{"compound": "F-doped silicon oxide (SiOF) with 7 at.% F (amorphous Si₃₆F₈O₆₈ model)", "system": "reaction Si-O + HF → Si-F + H-O of one molecule with one Si-O bond, at one 1.63 Å bond picked for a low product, with the attacked Si bonded to 4 O, and the leaving O to 2 Si at an angle of 123° to the bond", "method": "r2SCAN on r2SCAN+rVV10 geometries", "remark": "barely checked against measurements; the glass is a bond-switching model; probably about 0.2 eV too low, to judge by coupled cluster on molecules", "TS energy (relative to the isolated molecule and bare glass) [eV]": 0.87, "ETS − E(lowest state of the molecule beside the bond) [eV]": 1.16}
{"compound": "gas-phase reaction HF + cyclo[NHSiH2NHSiH2] → NH2SiH2NHSiH2F", "system": "second reactant: a molecular model of a silazane ring of two Si; surface modeled: silicon nitride", "method": "PBE0-D3(BJ)//ωB97X-D3(BJ)", "remark": "not checked against measurements; a structure keeps a stray imaginary mode", "ΔHr(T = 298 K) [kJ mol⁻¹]": -173.7}
{"compound": "amorphous multicomponent oxide with In, Ga and Zn cations in a mole ratio of 1:3:2", "system": "O atom (neighbours Ga at 1.83 Å (which has 4 O), Zn at 1.93 Å (4 O), Zn at 1.96 Å (4 O); 2.37 Å from the defect) at interstitial H (charge 0; as H on metal; nearest metals Zn at 1.8 Å, Ga at 1.9 Å, Ga at 2.8 Å, Ga at 2.8 Å and Zn at 3.1 Å)", "method": "HSE06 on r2SCAN geometries", "remark": "a learned potential made the glass; this form is never the stable one in HSE06", "s-like net spin within the atom's PAW radius [electrons]": 0.004, "p-electron spin moment of the atom within its PAW sphere [electrons]": 0.199}
{"compound": "Ta", "space_group": "Im-3m", "system": "free-standing [111] nanowire (d = 1.24 nm), 19 atoms per repeat, 300 K, current along the wire, by projection on atomic spheres", "method": "r²SCAN", "remark": "magnetic here, unlike the bulk, perhaps spuriously; functionals differ widely on its moments", "fraction of the ballistic conductance carried by undercoordinated atoms [%]": 74.0}
{"compound": "RuCp2 adsorbed on bare α-quartz SiO2(0001), closed by siloxane bridges", "system": "coverage 0.70 per nm², intact", "method": "RPA+rSE@PBEsol//r2SCAN+rVV10", "remark": "not checked against measurements", "adsorbate binding energy Eb (more negative = stronger binding) [eV]": -0.41}
{"compound": "otherwise bare GaP(001)-(2×4) with surface heterodimers", "system": "reaction H* + H* → H2(g) (recombinative desorption) at the two atoms of one dimer (Ga-H and P-H), 2.36 nm² cell", "method": "transition-state theory on HSE06-D3(BJ)//r2SCAN+rVV10", "remark": "r2SCAN+rVV10 missed its lab check on barriers; a higher saddle may lie on the way; the surface rearranged as it relaxed", "log10(k/s⁻¹) at 400 °C": 3.0, "log10(k/s⁻¹) at 550 °C": 4.8, "log10(k/s⁻¹) at 700 °C": 6.1}
{"compound": "subsurface interstitial N under the Al-terminated RuAl(100) surface", "system": "the most weakly bound atom of an adsorbed layer of 9.8 N atoms/nm² (7 per cell), with the others left on the surface, most stable site up to 2.15 Å deep", "method": "rev-vdW-DF2", "Δz of N from the topmost clean-surface atoms (positive outward) [Å]": -1.12, "r(N–nearest Al) [Å]": 1.91, "r(N–nearest Ru) [Å]": 2.06, "shortest distance from this nitrogen atom to another nitrogen atom of the layer [Å]": 2.52, "Bader charge on N [e]": -1.52}
{"compound": "RhAl(110) slab with Al/Rh termination and an AlCl adsorbate layer", "system": "1.01 nm² cell", "method": "r2SCAN+rVV10//rev-vdW-DF2", "remark": "not checked against measurements", "E_ads per adsorbate at 7.9 nm⁻² (average, negative = bound) [eV]": -3.40, "E_ads per adsorbate at 8.9 nm⁻² (average, negative = bound) [eV]": -3.25}
{"compound": "wurtzite Al0.83Sc0.17N with Y on 8.33% of the cation sites", "system": "stress-free, one quasi-random Al36Sc8Y4N48 cell, uniform polarization reversal through the layered hexagonal structure", "method": "r2SCAN+rVV10", "V‡ per cation site [Å^3]": 21.85, "c/a at the transition state": 1.271, "calculated Eg (at the transition state) [eV]": 2.2}
{"compound": "CO on P's site in free-standing monolayer phosphorene", "method": "dielectric-dependent range-separated hybrid r2SCAN", "remark": "depends on the cell's size; a charge is only barely stable; such values missed their lab check", "ε(1+/0) − Ev [eV]": 0.04, "donor ionization energy (1+/0) [eV]": 2.11, "vacuum-referenced (+1/0) charge transition level [eV]": -5.72}
{"compound": "bare W(110)", "system": "methanethiol adsorbed, 1.13 nm² cell", "method": "r2SCAN+rVV10", "ΔE_ads for the molecularly adsorbed state (negative = stable) [eV]": -1.90}
{"compound": "5-layer stack of BN in Ab Ba Cb Bc Cb stacking", "system": "sites lettered from the bottom, anions in capitals", "method": "r2SCAN+rVV10", "remark": "not checked against measurements", "valence-band maximum (VBM) energy referenced to the upper vacuum level, at a fraction 0.93 of the path from Γ to K [eV]": -6.091, "VBM weight on layer 1 from the bottom [%]": 0.00, "VBM weight on layer 2 from the bottom [%]": 1, "VBM weight on layer 3 from the bottom [%]": 21, "VBM weight on layer 4 from the bottom [%]": 44, "VBM weight on layer 5 from the bottom [%]": 34}
{"compound": "monoclinic HfO2", "space_group": "P21/c", "system": "Sn on Hf's site, net spin 1 μB at charge -1 and 0 μB at charge -2", "method": "r²SCAN", "remark": "one charge is never the lowest (negative U)", "mass-weighted displacement ΔQ between charge states -1 and -2 [amu^½ Å]": 2.00, "maximum ionic displacement between the -1 and -2 charge states [Å]": 0.18}
{"compound": "aqueous equilibrium C4H4O5²⁻ ⇌ C4H3O5³⁻ + H⁺", "system": "ligand, in any protonation state: L-malate", "method": "PBE0-D3(BJ)/SMD//B3LYP-D4 with 12 explicit outer waters", "remark": "the method's mean absolute error on like measurements is 1.6 log units", "acidity constant pK_a at 25 °C": 14.0}
{"compound": "amorphous In-Ga-O with In:Ga = 3:1", "system": "O atom (bonded to 1 In and 2 Ga at 1.82 to 2.15 Å) (the higher in coupling of 2 such), defect-free, quenched sample 4", "method": "r²SCAN", "remark": "such values missed their lab check; a learned potential made the glass", "¹⁷O NMR quadrupolar coupling parameter C_Q [MHz]": 5.81, "electric-field-gradient (EFG) asymmetry η": 0.45}
{"compound": "short-circuited Pt(001)/PbTiO₃(001)/Pt(001) capacitor with a tetragonal P4mm film", "system": "17 cation planes thick, ending in PbO, fcc Pt strained to fit the film, abrupt single-domain model, with Ca in place of all the outermost cations at its top interface, polarized toward the top interface", "method": "LDA on r2SCAN+rVV10 geometries", "remark": "not checked against measurements; carriers spilled into the film in r2SCAN+rVV10, so barriers and fields reflect a pinned band edge, not the interface", "electron barrier shift ΔΦe at the upper interface (nonstoichiometric minus stoichiometric) [eV]": -1.02}
{"compound": "O(ads) on the Rh (110) facet", "system": "1.6 O atoms/nm², most stable site", "method": "rev-vdW-DF2", "largest atomic displacement in the host lattice [Å]": 0.08, "energy cost of distorting the host lattice [eV]": 0.10}
{"compound": "Mo(PhEt)2 adsorbed on Mo(110) precovered with 4.6 H per nm²", "system": "1.75 nm² cell, PhEt: ethylbenzene", "method": "rev-vdW-DF2", "net Bader charge of the adsorbate [e]": -0.59, "ΔWF on adsorption [eV]": -1.08, "harmonic ν_max of the adsorbate [cm^-1]": 3094}
{"compound": "the reaction Ta(NH3)Cl2* → TaCl2* + NH3* on N-terminated ε-TaN(10-11)", "method": "rev-vdW-DF2", "remark": "the barrier may be too low, as DFT didn't follow the whole path", "Ta-N bond length in the transition state (breaking bond) [Å]": 2.91, "magnitude of the TS imaginary frequency with the slab atoms held fixed [cm^-1]": 83, "net adsorbate charge at the transition state from Bader analysis [e]": 0.42, "zero-point energy correction to the forward activation energy [eV]": -0.03}
{"compound": "SiH₂Cl(ads) on Si-terminated WSi₂(112), tetragonal phase", "method": "optB88-vdW//rev-vdW-DF2", "remark": "the same calculation in rev-vdW-DF2 missed its lab check", "reaction energy to form it from the gases SiH₄, HCl and H₂ [eV]": -1.76}
{"compound": "Si", "space_group": "Fd-3m", "system": "(100) cleavage through a layer of substitutional P on Si sites, 1.69 P per nm² or 1 per 4 primitive cells of the plane, neutral cell, cut between atomic planes 1.36 Å apart", "method": "r²SCAN", "remark": "not checked against measurements", "change in relaxed cleavage energy per phosphorus atom (energy of segregation from the crystal to the cleaved surface, negative means embrittlement) [eV]": -1.46, "relative change in relaxed work of separation with respect to the pure crystal [%]": -13.5, "ideal work of separation to form two relaxed surfaces [J m-2]": 2.53}
{"compound": "alpha-Al₂O₃", "system": "(Si_{Al}–Va_{Al}) defect complex, charge 0, spin 1, about C1 symmetry, nucleus: Al with 6 O at 1.82 to 2.00 Å, 1.94 Å from the atom with the most spin", "method": "HSE", "remark": "the isotropic part lacks core polarization", "smallest-magnitude principal value of the ²⁷Al hyperfine tensor [MHz]": -10.7, "principal ²⁷Al hyperfine coupling of second-largest magnitude [MHz]": -12.4, "principal ²⁷Al hyperfine coupling of largest magnitude [MHz]": -12.7}
{"compound": "amorphous multicomponent oxide with In, Ga and Zn cations in a mole ratio of 1:4:1", "system": "Zn atom (neighbours O at 1.91, 1.97, 2.11, 2.31 and 2.41 Å; nearest metal Ga at 2.86 Å), defect-free, quenched sample 1", "method": "r²SCAN", "remark": "not checked against measurements; a learned potential made the glass", "Zn 1s binding energy shift without final-state effects, relative to the Zn average in the defect-free film [eV]": 0.63}
{"compound": "Al(CH₃)ClF* on γ-TiAl(110) with Al termination", "method": "optB88-vdW//rev-vdW-DF2", "remark": "the same calculation in rev-vdW-DF2 missed its lab check on binding energies", "ΔG of adsorption at 200 °C and a pressure of 10 Pa, harmonic adsorbate model [eV]": -0.48, "ΔG of adsorption at 300 °C and a pressure of 10 Pa, harmonic adsorbate model [eV]": -0.21, "ΔG of adsorption at 400 °C and a pressure of 10 Pa, harmonic adsorbate model [eV]": 0.06}
{"compound": "reactant-complex minimum on the gas-phase potential energy surface for HF + Si(OH)(OSiH₃)₃ → H₂O + SiF(OSiH₃)₃", "system": "singlet; second reactant: a molecular model of a lone silanol; surface modeled: silica", "method": "ωB97M-V//ωB97X-D3(BJ)", "remark": "not checked against measurements", "enthalpy minus the summed enthalpies of the isolated reactants, all at 298 K [kJ mol⁻¹]": -31.7}
{"compound": "CaIn", "space_group": "Pm-3m", "system": "r2SCAN structure", "method": "r2SCAN+SOC", "remark": "the lattice has imaginary phonons at 295 K in one or more functionals", "ρ₀ × λ, isotropic constant electron mean free path [×10⁻¹⁶ Ω m²]": 12.7}
{"compound": "a-InGaZnO₄ model prepared by cooling at 270 K/ps", "system": "O atom (bonded to 2 In, 1 Ga and 1 Zn; 2.53 Å from the defect) at an O vacancy holding two H (charge 0; as two H on metals; the missing O was bonded to 2 In and 2 Ga; nearest metals Ga at 1.8 Å, In at 2.1 Å, Ga at 2.4 Å, In at 2.5 Å and In at 3.6 Å)", "method": "r²SCAN", "remark": "not checked against measurements; a learned potential made the glass; with the core hole its sign may differ", "O 1s binding energy shift without final-state effects, relative to the O average in the defect-free film [eV]": 0.41, "defect-induced initial-state shift in the O 1s binding energy of the same atom [eV]": 0.34}
{"compound": "gaseous GeFI3", "system": "name: fluorotriiodogermane", "method": "r2SCAN-D4//ωB97X-D3(BJ)", "remark": "this method's mean absolute error is over its lab check's limit", "vertical ionization energy [eV]": 9.20}
{"compound": "NH₃/Ru(0001) with 1.3 EtCp nm⁻² preadsorbed", "system": "1.59 nm² cell", "method": "optB88-vdW//rev-vdW-DF2", "remark": "the same calculation in rev-vdW-DF2 missed its lab check on clean surfaces", "adsorption energy ΔE_ads (exothermic negative) [eV]": -0.98}
{"compound": "amorphous InGaZnO₄ with an amorphous SiO₂ overlayer (model #2)", "system": "O atom (bonded to 1 H at 0.97 Å, 2 Ga at 1.87 to 2.27 Å and 1 Zn at 2.17 Å; bonded to the added H; 5.0 Å into the amorphous InGaZnO4 from the interface) at interstitial H (charge +1; 5.0 Å into the amorphous InGaZnO4 from the interface) in a stack", "method": "PBEsol ΔSCF on HSE06 geometries", "remark": "atoms' shifts narrowly missed their lab check; one small model of the interface; includes a wider rearrangement of the stack", "O 1s binding energy shift relative to the average inside the defect-free amorphous InGaZnO₄ [eV]": 1.55, "initial-state contribution to the O 1s core-level shift relative to the mean line position inside defect-free amorphous InGaZnO₄ [eV]": 0.78, "final-state contribution to the O 1s core-level shift relative to the mean line inside defect-free amorphous InGaZnO₄ [eV]": 0.77}
{"compound": "90.0° [110] (-1 1 0)/(0 0 -1) ATGB in NiAl (CsCl structure)", "method": "LAK + Landauer transport", "remark": "the same calculation in r2SCAN missed its lab check on pure metals' clean boundaries; a form of nearly equal energy has another resistance", "AR [fΩ m²]": 0.804, "R̄ (incident from (-1 1 0) grain) [%]": 45.8, "R̄ (incident from (0 0 -1) grain) [%]": 43.4, "conductance per area from the Landauer formula [×10¹⁵ S/m²]": 0.5540}
{"compound": "reaction iPr-dad* → 2 CH3CH(CH3)NCH* on Ni(111)", "system": "iPr-dad: 1,4-diisopropyl-1,4-diazabutadiene", "method": "r2SCAN+rVV10//rev-vdW-DF2", "remark": "not checked against measurements", "reaction energy E_rxn, non-interacting separate adsorbates [eV]": 0.08}